Calculations on ZrSiO4 [I41/amd] (wavelength: 589) with HSE06 with independent particles, at 589 nm yield a n at 589 nm (HSE06, for ħω < direct Eg) of 1.89 and an optical birefringence at λ = 589 nm calculated from HSE06 bands (provided ħω is below the direct bandgap) of 0.058.
With HSE06 with independent particles, at 589 nm, we obtain for Ga4CdP4S [R3m, rhombohedral] (wavelength: 589) a n at 589 nm (HSE06, for ħω < direct Eg) of 3.01 and an optical birefringence at λ = 589 nm calculated from HSE06 bands (provided ħω is below the direct bandgap) of 0.001.
With HSE06 with independent particles, at 589 nm, we obtain for WMg3N4 [Pmn21, orthorhombic] (wavelength: 589) a n at 589 nm (HSE06, for ħω < direct Eg) of 2.23 and an optical birefringence at λ = 589 nm calculated from HSE06 bands (provided ħω is below the direct bandgap) of 0.032.